DFT results

Formula  Space group  Method  Remark  Elastic Debye temperature [K]
Sc2Cu6Ge  C2/m  SevenNet-0 (machine-learned potential)  doubtful: it relaxed to a cell whose proportions differ from the given one's by over 8%  259.2
YPt2Cu  I4/mmm  DFT-PBEsol  -  263.2
CdHg6SeTe4S2  Cm  DFT-r2SCAN  -  145.7
Fe5Co3Pd2  C2/m  MACE-MPA-0 (machine-learned potential)  -  328.3
Pd2Hf3Si4  C2/m  PET-OMat-S (machine-learned potential)  -  323.8
MgPb2S3  P-3m1  DFT-PBEsol  -  262.7
Ti3Ir3Si2Ge  P-6  PET-MAD-S 1.6 (machine-learned potential)  -  398.2
LaPdSn  Pnma  DFT-PBEsol  -  215.6
MgLu2TiO6  R-3  DFT-PBEsol  -  466.4
V6Co5Ir  Immm  PET-OMat-S (machine-learned potential)  -  329.9
K2LiAgSe2  P-4m2  DFT-PBEsol  -  226.8
Sc3Zr  Pmmn  DFT-r2SCAN  -  343.0
LaY5As6  C2/m  DFT-PBEsol  -  335.4
ordered W0.5Mo0.5Si  P4mm  DFT-PBEsol  -  552.3
CoPtAl2  P4/mmm  DFT-r2SCAN  -  465.8
ordered InP0.2As0.8  Imm2  SevenNet-0 (machine-learned potential)  -  203.2
Sn2Ge3C  P3m1  DFT-PBEsol  -  300.4
Au2Ag3Cu2  Cmmm  DFT-PBEsol  -  238.3
Sn2SbTe4  Fdd2  SevenNet-0 (machine-learned potential)  -  114.8
ZnIn2Se2S2  Cmm2  vdW-DF-C09  -  235.1
RbGaSbH  P3m1  DFT-PBEsol  -  219.6
Na2LaSbTe3S  Pm  DFT-r2SCAN  -  187.3
EuCoRuSi2  I-4m2  SevenNet-l3i5 (machine-learned potential)  -  349.0
Cr3OsS4  P-1  MACE-MPA-0 (machine-learned potential)  -  361.0